Calculated properties

When In2Al4N3P3 (P3m1) is calculated with MACE-MPA-0 (machine-learned potential), the K_0 is 101 GPa.
When InGaV2As4 (Amm2) is calculated with DFT-PBEsol, the K_0 is 62 GPa.
We ran DFT-PBEsol on Co2Sn3Pb (Fmm2) and found that its K_0 is 109 GPa.
We ran PET-OMat-S (machine-learned potential) on CuNiGe3O8 (Cm) and found that its K_0 is 138 GPa.
We ran SevenNet-l3i5 (machine-learned potential) on BaFeSO6 (P312) and found that its K_0 is 95 GPa.
We ran PET-OMat-S (machine-learned potential) on AcInSe2 (R-3m) and found that its K_0 is 32 GPa.
We ran optB88-vdW on Cu3AuN (Pm-3m) and found that its K_0 is 152 GPa.
When MgY2O4 (Imma) is calculated with DFT-HSE06, the K_0 is 134 GPa.
When CdPbSb2 (I-42d) is calculated with PET-OMAD-S (machine-learned potential), the K_0 is 39 GPa.
When Ga2SiTe (I-42d) is calculated with PET-OMAD-S (machine-learned potential), the K_0 is 52 GPa.
When SrLiAs (P-6m2) is calculated with HISS+SOC, the K_0 is 42 GPa.
When ScIrRhGa (F-43m) is calculated with DFT-PBEsol, the K_0 is 199 GPa.